DFT results

formula & symmetry & case & functional & remark & result \\
\hline
low-density a-InGaZnO$_{4}$ model with ρ = 4.75 g·cm⁻³ & - & H atom (of a hydroxyl; nearest O at 1.042 and 1.48 Å; its O has Zn at 2.05 Å (which has 4 O), In at 2.10 Å (5 O), Zn at 2.10 Å (4 O)) at interstitial H (charge +1; as a hydroxyl; nearest metals Zn at 2.5 Å, In at 2.6 Å, Ga at 2.6 Å, Zn at 2.6 Å and Zn at 2.8 Å) & HSE06 on r²SCAN geometries & such values missed their lab check, which had only other elements; a learned potential made the glass; includes a lasting rearrangement of the glass & ²H quadrupole coupling constant C_Q 0.114 MHz; EFG tensor asymmetry 0.18 \\
the reaction CCO* → C2* + O* on Rh(111) precovered with 7.9 O per nm² & - & 1.01 nm² cell & optB88-vdW//rev-vdW-DF2 & the same calculation in rev-vdW-DF2 missed its lab check on clean surfaces' barriers; the layer rearranges into a higher form than its reference, and a lower one may exist; the search may have missed a lower arrangement of the layer & activation energy (E$_{a}$) relative to the adsorbed reactant state 3.66 eV; reverse activation barrier from the separately adsorbed products 0.78 eV; transition-state destabilisation relative to the clean surface, both energies referenced to the gas (positive = less stable) 2.00 eV \\
surface step CH$_{3}$C(C)C(CH)CH$_{3}$* + O* → CH$_{3}$C(C)C(C)CH$_{3}$* + OH* on the (0001) face of ruthenium & - & - & harmonic transition-state theory on rev-vdW-DF2 & this method missed its lab check on barriers & common logarithm of the rate constant of the forward reaction in s⁻¹ per site, at 200 °C and unit coverages -1.6; common logarithm of the rate constant of the forward reaction in s⁻¹ per site, at 300 °C and unit coverages 1.0; common logarithm of the rate constant of the forward reaction in s⁻¹ per site, at 400 °C and unit coverages 2.9; log10 of the reverse reaction rate per site in s⁻¹ at unit coverages and 300 °C 4.6 \\
Si-terminated CoSi$_{2}$(111) surface with one Si atom at 6.1 Å depth replaced by P & - & - & r²SCAN+rVV10 on rescaled rev-vdW-DF2 geometries & the same calculation in rev-vdW-DF2 missed its lab check on pure metals; the thin clean slab is slightly more stable with its upper planes slid & substitution energy of P for Si (P referenced to gas-phase PH$_{3}$ minus 3/2 H$_{2}$, Si to solid Si) -0.14 eV \\
reaction MoCl$_{5}$(g) + 5/2 SiH$_{4}$(g) → Mo(s) + 5/2 SiCl$_{2}$(g) + 5 H$_{2}$(g) & - & - & ωB97M(2) with measured sublimation enthalpies & the same calculation in ωB97M-V missed its lab check & reaction enthalpy at 298 K -0.74 eV \\
carborundum & No. 186 & 3SSF (5,3) on (0001), 4H polytype, Zhdanov notation read towards the Si face, fault repeat distance 60 Å & TASK on r²SCAN geometries & not checked against measurements & calculated E$_{g}$ without the fault 2.961 eV \\
dissociation of adsorbed Al(CH$_{2}$CHCH$_{2}$)I into adsorbed Al(CH$_{2}$CHCH$_{2}$) and I on the Al/Rh-terminated RhAl(110) surface & - & - & harmonic transition-state theory on rev-vdW-DF2 & this method missed its lab check on barriers; DFT didn't follow the whole path & log10(k$_{f}$/s⁻¹) at 200 °C 11.8; log10(k$_{f}$/s⁻¹) at 300 °C 12.0; log10(k$_{f}$/s⁻¹) at 400 °C 12.1; log10 of the reverse reaction rate per site in s⁻¹ at unit coverages and 300 °C 8.8 \\
alpha-tellurium(IV) oxide & - & point defect Ta$_\text{Te}$, optimal growth conditions for doping, Ta at -7.03 eV and Te at 0 eV on a chemical-potential scale where the pure elements are 0 & r²SCAN with HSE06 band edges & not checked against measurements & defect formation energy at the valence band maximum (q = +1) -0.51 eV; defect formation energy at the valence band maximum (q = 0) 2.15 eV; defect formation energy at the valence band maximum (q = -1) 4.61 eV; defect formation energy at mid-gap 1.57 eV \\
β-gallia & No. 12 & nearest-neighbor V$_\text{O}$–N$_\text{O}$ pair, charge +1, on the Ga site with 4 O at 1.84 to 1.87 Å, the O site with 4 Ga at 1.87 to 2.08 Å and the O site with 4 Ga at 1.87 to 2.08 Å & r2SCAN & - & Ga Bader charge (one atom, 2.2 Å from the defect center) 1.88 e; O Bader charge (one atom, 2.3 Å from the defect center) -1.29 e; Ga Bader charge (one atom, 2.5 Å from the defect center) 1.87 e; O Bader charge (one atom, 2.5 Å from the defect center) -1.29 e; Ga Bader charge (one atom, 2.6 Å from the defect center) 1.87 e; O Bader charge (one atom, 2.6 Å from the defect center) -1.27 e \\
V_O + NH near the interface of a-SiO$_{2}$ on a-InGaZnO$_{4}$ (model no. 2) & - & within non-crystalline SiO$_{2}$, 5.7 Å from interface no. 2 & r2SCAN & one site in one model; shallow levels aren't counted & most stable charge state over the full E$_{F}$ range of the a-InGaZnO$_{4}$ bandgap 0.00 e \\
ScAl & No. 221 & anti-site disordering, long-range atomic order 0.75, ordered limit 1, random limit 0 & PBEsol & - & mass per unit volume 3.12 g/cm^3; volumetric strain with respect to the ideal crystal with an equal number of sites (error bar of at least 0.5 percentage points) 1.8 % \\
rock-salt lanthanum monosulphide & - & r2SCAN lattice parameters and atomic positions & HSE06 + Boltzmann transport with a constant relaxation time & the same calculation in r2SCAN missed its lab check on Hall coefficients for a constant mean free path; without dispersion, so weakly bound layers or chains may lie too far apart & ordinary low-field Hall coefficient R$_{H}$ at 295 K (negative for electrons) -2.82 ×10⁻¹⁰ m³/C \\
beta-trisilicon tetranitride & - & point defect O$_\text{i}$, q = 0, point group Cs & PBEsol at r²SCAN's lattice & - & O–N bond length at the defect 1.504 Å \\
SiH$_{3}$ on Si-terminated C54 TiSi$_{2}$(111) with 17.6 preadsorbed Si atoms per nm² & - & surface cell area 1.36 nm² & RPBE//rev-vdW-DF2 & the same calculation in rev-vdW-DF2 missed its lab check on clean surfaces; the surface itself rearranges; the layer rearranges into a lower form than its reference; the layer has a lower arrangement that the search missed; the search may have missed a lower arrangement of the layer & ΔE$_{form}$ (ref. SiH$_{4}$(g) and H$_{2}$(g)) -0.60 eV; adsorption energy relative to that on the clean surface (positive = destabilized) -0.62 eV \\
loss of H⁺ and H$_{2}$O from [RuO$_{2}$(H$_{2}$O)$_{4}$]²⁺ to give [RuO$_{2}$(OH)(H$_{2}$O)$_{2}$]⁺ in aqueous solution & - & - & LC-ωPBE-D3(BJ)/SMD//B3LYP-D4 with no outer waters and a literature proton hydration energy & the same calculation in ωB97M-V/SMD missed its lab check; the method's mean absolute error on like measurements is 4.1 log units; a closed shell was kept, though an open one is lower & pK_a at 25 °C -9.1 \\
B at the Ru/TiN coincidence phase boundary, (0001) plane of Ru against the Ti-terminated (111) plane of TiN & - & one solute per 1.01 nm² of interface, lattice-matched at 16:13 surface cells with a 13.9° twist, mismatch strain of 0.3% and 0.3% taken up by TiN & PBEsol & the same calculation in r2SCAN missed its lab check; an idealized interface, with no sites tried inside the TiN; the conductor would break within itself first & Δ(2γ_int) per solute atom in the Rice-Wang model, solute on the Ru fracture surface (negative = embrittling) -0.01 eV \\
TiCl$_{4}$ crystal & - & molecular crystal, sp. gr. P21/c, Z(primitive) = 4 & r²SCAN+rVV10//rev-vdW-DF2 & the same calculation in rev-vdW-DF2 missed its lab check on differences between like compounds; melting and decomposition are ignored & base-10 logarithm of the vapor pressure in Pa at -100 °C -1.8; base-10 logarithm of the vapor pressure in Pa at -50 °C 1.6; base-10 logarithm of the vapor pressure in Pa at 0 °C 3.7; base-10 logarithm of the vapor pressure in Pa at 25 °C 4.5; T$_{sub}$(P$_{vap}$ = 1 Torr) 233 K \\
gaseous As2 & - & name: diarsenic & B2GP-PLYP-D3(BJ)//ωB97X-D3(BJ) & not checked against measurements & EA (vertical) 0.59 eV; adiabatic electron affinity EA_ad 0.80 eV; anion VDE 0.78 eV \\
CuAl2 & I4/mcm & N-N pair (interstitial N), θ phase structure, 96-site supercell, 2.69 Å apart, sharing 2 host neighbours, each N beside 4 Al & r2SCAN & not checked against measurements & binding energy (positive for attraction) -0.285 eV \\
N_O defect in a-In-Ga-O (In/Ga = 2/1) & - & Fermi level at the conduction band edge, reference states ½N$_{2}$ and ½O$_{2}$, oxygen site with original nearest neighbors Ga (1.90 Å) and In (2.03, 2.18 Å) & HSE06 (relaxed in HSE06) & a learned potential made the glass; not checked against measurements, and a related check on crystals missed; one site in one model & E^f (q = +1) 4.89 eV; E^f (q = 0) 4.73 eV; E^f (q = -1) 4.65 eV \\
orthorhombic antipolar HfO$_{2}$ (space group No. 61, Pbca) containing beryllium on 9.38% of its cation sites and charge-balancing oxygen vacancies on 4.69% of its O sites & - & no applied stress, one SQS realization with cell contents Hf$_{29}$Be$_{3}$O$_{61}$ & LDA & not checked against measurements; the polar phase is strongly distorted; a more distorted form of the stress-free polar phase is lower & E − E_Pca2_1 -11.4 meV per formula unit \\
zinc-blende indium(III) phosphide & No. 216 & RTA solution of the Boltzmann transport equation at 300 K & r²SCAN + Boltzmann transport (3- and 4-phonon and isotope scattering) & - & phonon frequency at 10% thermal conductivity accumulation 0.50 THz; phonon frequency at 50% thermal conductivity accumulation 1.5 THz; phonon frequency at 90% thermal conductivity accumulation 2.7 THz \\
gaseous OsO2F2⁺ & - & doublet, cation of: difluorodioxoosmium & ωB97X-D3(BJ) & - & r(Os-O) (center to ligand) 1.647 Å; r(Os-F) (center to ligand) 1.808 Å; F–Os–F angle 93 deg; F–Os–O interatomic angle 112 deg; O–Os–O angle 115 deg \\
reaction FeI(CO)$_{4}$⁺(g) → FeI(CO)$_{3}$(g) + CO⁺(g) & - & - & ωB97M-V//ωB97X-D3(BJ) & not checked against measurements; a ground state's spin is unsure & dissociation energy at 0 K 7.28 eV \\
gaseous TaF2(OH) & - & name: difluoro(hydroxo)tantalum & PBE0-D3(BJ)//ωB97X-D3(BJ) & not checked against measurements & IE_v 7.51 eV; IE_ad 7.39 eV; adiabatic electron affinity EA_ad 0.53 eV; anion VDE 1.03 eV \\
Ge_Sn defect in a free-standing 1T-SnSe$_{2}$ monolayer & - & - & dielectric-dependent range-separated hybrid r²SCAN & depends on the cell's size; such values missed their lab check & transition level ε(0/1-) measured from the VBM 2.10 eV; transition level ε(0/1-) measured down from the CBM 0.26 eV; defect level ε(0/-1) with respect to the vacuum level -4.94 eV \\
(CF$_{3}$)$_{2}$CO⁻(g) → CF$_{3}$CO⁻(g) + CF$_{3}$(g) & - & parent molecule: hexafluoroacetone & ωB97M-V//ωB97X-D3(BJ) & not checked against measurements & dissociation energy at 0 K 3.36 eV \\
the gas-phase reaction TiCpI3 → TiCpI2 + I & - & - & PBE0-D3(BJ) & - & Ti-L bond length in the reactant (L = leaving ligand, bound through I) 2.591 Å; total Wiberg-Mayer bond order to the leaving ligand 1.04; relaxed stretching force constant of the bond being broken 141 N/m; Bader fragment charge of the leaving ligand before dissociation -0.48 e; D$_{e}$ to unrelaxed fragments 276 kJ mol⁻¹ \\
gaseous WCl & - & name: tungsten monochloride & binary-encounter-Bethe (BEB) theory on Hartree-Fock orbitals with an ωB97M-V threshold & not checked against measurements; its ionization threshold is unsure; Hartree-Fock's electronic state may differ from DFT's & total EI cross section (70 eV) 9.31 Å²; total EI cross section (100 eV) 8.77 Å²; total EI cross section (200 eV) 6.72 Å²; total EI cross section (500 eV) 3.85 Å²; total EI cross section (1000 eV) 2.31 Å² \\
the gas-phase reaction RuCpI(CO)2 → RuCpI(CO) + CO & - & - & r²SCAN-D4//PBE0-D3(BJ) & this method missed its lab check & bond-breaking enthalpy at 298 K 190.8 kJ mol⁻¹ \\
HfO$_{2}$ (polar orthorhombic Pca2₁) doped with Er on 6.25% of the cation sublattice and charge-balanced by vacancies on 1.56% of O sites & - & no applied stress, Hf$_{30}$Er$_{2}$O$_{63}$ quasirandom supercell (one configuration), homogeneous reversal via polar-spacer layer interchange & r²SCAN+rVV10 & another path to the same state is lower; 4f levels left out & average volume per cation in the transition-state structure 35.55 Å³; calculated band gap (at the transition state) 3.99 eV \\
atomic N adsorbed on Ge(100)-(2×1), with one H on each dimer atom & - & adsorbate loading of 0.78 per nm² & rev-vdW-DF2//r²SCAN+rVV10 & not checked against measurements; at best metastable, as a reacted form is lower in r2SCAN+rVV10; a bond of the surface opens & adsorbate binding energy E$_{b}$ (more negative = stronger binding) -3.60 eV; ΔE$_{ads}$ relative to ½ N$_{2}$(g) 1.56 eV \\